First-principles data

Mo₂SSe₂Te, Sb-for-Te substitution (Sb(Te)) in a sheet, x_Sb = 12.5%
functional: N12-SX
remark: doubtful
conduction band minimum below the vacuum level: 4.85 eV

FeSi (space group Pm-3m), In substituting for Si, 1 in 16
functional: r2SCAN+SOC
substitution energy E_sub: 2.80 eV

HfPo (space group P6₃/mmc, No. 194), neutral Po monovacancy (V(Po)), 36-atom simulation cell
functional: r2SCAN
mean outward relaxation of the nearest neighbours around the defect: -0.242 Å
displacement d_max of the most displaced host atom: 0.627 Å

In₂AlN₃ (space group Cm, No. 8)
functional: r2SCAN
calculated largest energy gap near the Fermi level: 0.936 eV
calculated ε(lowest unoccupied) − ε(highest occupied): 0.936 eV

Ga₄NP₂As (space group Cm, No. 8), (0 1 0) surface, thickness t = 9.3 Å
functional: PET-OMAD-S (machine-learned potential)
γ_surf: 0.68 J m⁻²

Ca₄Bi₄O₈IBrCl₂ (space group Cm, No. 8)
functional: optB88-vdW
remark: doubtful: it includes the strain energy of another functional's geometry
E_f: -2.31 eV/atom

BaSrGeSe₄ (space group P2₁/m, No. 11), Pb-for-Ge substitution (Pb(Ge)), 1/4 substitution
functional: MACE-MPA-0 (machine-learned potential)
substitution energy E_sub: 1.17 eV

MgAg₁₄Al (space group Amm2, No. 38)
functional: PBEsol
remark: doubtful
density of states N(E) averaged over approximately E_F ± 0.4 eV: 0.307 states/eV per atom

Ba₂Pd₆GeAs (space group R-3m, No. 166), (11-20) surface, thickness t = 13.3 Å
functional: optPBE-vdW
vacuum work function: 4.06 eV

TiAl₁₂ (space group Im-3, No. 204), (0 0 1) surface, thickness t = 7.6 Å
functional: MS1
remark: doubtful: it includes the strain energy of another functional's geometry
γ_surf: 0.99 J m⁻²

FeCu₃Sb₄Te₄ (space group Pm, No. 6)
functional: SOGGA
remark: not the ground state
magnetic moment: 0.20 μ_B/atom

Hf₂FeIn (space group P4/mmm, No. 123)
functional: HSE06
density of states N(E) averaged over approximately E_F ± 0.4 eV: 0.485 states/eV per atom

Li6TaNbO8 (space group P-1)
functional: MACE-MPA-0 (machine-learned potential)
E_f: -2.52 eV/atom

Pd₂InGa (space group P4/mmm, No. 123), (1 1 0) surface, thickness t = 10.9 Å
functional: HSE06
vacuum work function: 4.57 eV

Ca₃Sn (space group P6₃/mmc, No. 194), (10-11) surface, thickness t = 8.2 Å
functional: PBEsol
vacuum work function: 3.20 eV

Sr2Pt2Al3 (space group C2/m), (100) surface, 14.6 Å film
functional: HSE06
remark: doubtful: it includes the strain energy of another functional's geometry
γ_surf: 1.04 J m⁻²

Hf₅Co₂Sb (space group Fmmm, No. 69), Mo-for-Hf substitution (Mo(Hf)) (3-fold site), 1/20 substitution
functional: HSE06
remark: doubtful: it includes the strain energy of another functional's geometry
substitution energy E_sub: 1.23 eV

CuAl2-type AgIn₂, Bi-for-Ag substitution (Bi(Ag)), 1/8 substitution
functional: PBEsol
density of states N(E) averaged over approximately E_F ± 0.4 eV: 0.387 states/eV per atom

Sc₂Ni₄GaGe₃ (space group P-4m2, No. 115), Cd-for-Ga substitution (Cd(Ga)), 1/4 substitution
functional: PBEsol
substitution energy E_sub: 1.42 eV

Sc₂GeS (space group R-3m, No. 166)
functional: PET-OMat-S (machine-learned potential)
mean atomic volume: 19.5 Å³ per atom

D022 NbAl₃ (space group I4/mmm, No. 139), Cd-for-Al substitution (Cd(Al)) (site 2 of 2), 1/27 substitution
functional: PBEsol
substitution energy E_sub: 1.05 eV

BaSr₃S₄ (space group P4/mmm, No. 123), neutral Sr monovacancy (V(Sr)) (site 1 of 2), 32-site supercell, all Δμ = 0 relative to the elemental phases
functional: r2SCAN+rVV10
formation energy: 8.39 eV

Pb2SeO4F2 (space group C2/c)
functional: HISS
calculated largest energy gap near the Fermi level: 5.676 eV
calculated ε(lowest unoccupied) − ε(highest occupied): 5.676 eV

ZrMoS₂Te₂ (space group Cm, No. 8), two-dimensional (2D) nanosheet, 2-layer
functional: MGGAC
density of states N(E) averaged over approximately E_F ± 0.2 eV: 0.657 states/eV per atom